Calculated properties

Calculations on Ir at the Ga position (IrGa) in zincblende gallium(III) arsenide (space group F-43m, No. 216) (charge +1, spin 1/2, about C3v symmetry, nucleus: As with 4 Ga at 2.45 to 2.46 Å, 6.22 Å from the atom with the most spin, mean of 3 alike) with DD-PBE0 on HSE06 geometries (remark: sensitive to the k-mesh; the isotropic part lacks core polarization) yield a ⁷⁵As isotropic hyperfine coupling constant a_iso of 43.5 MHz and an axial hyperfine interaction parameter b for ⁷⁵As (where A∥ = a + 2b) of 5.85 MHz.